With PBE0-D3(BJ), we obtain for the gas-phase reaction ZrCl4 → ZrCl3 + Cl (remark: not checked against measurements) an enthalpy of reaction at 298 K of 473.3 kJ/mol and a ΔS_reaction (T = 298 K, P = 1 bar) of 144 J/(mol K).
With r²SCAN-D4//ωB97X-D3(BJ), we obtain for the gas-phase reaction MoCl5 + Si(NH2)3 → MoCl4 + SiCl(NH2)3 (second reactant: a molecular model of a K centre, which is a threefold Si with an unpaired electron; surface modeled: silicon nitride) (remark: not checked against measurements; the pair has a much lower bound form, so the molecule may stay on the site instead) a ΔH_rxn at 298 K of -285.3 kJ/mol.